Crystal  Symmetry  Case  Method  Calculated E_gap [eV]  expt.
Pt4Se7S  P3m1, trigonal  -  r²SCAN+D3(BJ)  0.00  -
CaRb2Cl2I2  I4/mmm, tetragonal  under an applied pressure of 6 GPa  B3LYP  5.56  -
Mg2SrK2S4  C2/m, monoclinic  -  HSE06 hybrid DFT  3.49  -
WMo3Nb6  Amm2, orthorhombic  -  SG4  0.00  -
CsLi2Sb  Pmmn  -  HSE06 hybrid DFT  1.53  -
TaPtRhZn  I-4m2  -  r2SCAN meta-GGA  0.00  -
GaNiMn  P6_3/mmc, hexagonal  -  MS-PBEl  0.00  -
C  Fd-3m  -2.4% uniaxial strain along [111]  r²SCAN+D4  4.34  unstrained C (diamond, Fd-3m): band gap 5.4 eV (300 K)